HSE06 on r2SCAN geometries gives an In atom (neighbours O at 2.07, 2.11 and 2.12 Å; nearest metal Ga at 2.96 Å; 1.72 Å from the defect) with the most spin in its sphere at an O vacancy with one H 4.1 Å away (charge 0; as H on metal; the missing O was bonded to 1 In and 2 Ga; the metals nearest to the vacant site are In at 1.7 Å, Ga at 2.3 Å, Zn at 2.3 Å, Zn at 3.8 Å and Ga at 3.8 Å) in low-density amorphous InGaZnO4 (4.75 g/cm³) (remark: a learned potential made the glass; this form is never the stable one in HSE06) a site-projected s spin magnetisation (PAW sphere) of 0.197 electrons, a p-orbital spin population in the atom's PAW sphere of 0.095 electrons and a d-projected spin population within the atomic PAW sphere of 0.003 electrons. r2SCAN gives a Zn atom (neighbours O at 1.90, 1.99, 2.01 and 2.07 Å; nearest metal Zn at 2.81 Å; 4.48 Å from the defect) at an O vacancy holding one H (charge 0; as H on metal; the missing O was bonded to 2 Ga and 1 Zn; nearest metals Ga at 1.8 Å, Ga at 1.8 Å, Ga at 3.5 Å, Zn at 3.6 Å and Zn at 3.6 Å) in non-crystalline Ga-Zn oxide of metal composition Ga:Zn = 1:1 (remark: a learned potential made the glass; this form is never the stable one in HSE06) a site-projected s spin magnetisation (PAW sphere) of 0.003 electrons, a p-orbital spin population in the atom's PAW sphere of 0.002 electrons and a d-projected spin population within the atomic PAW sphere of 0.001 electrons.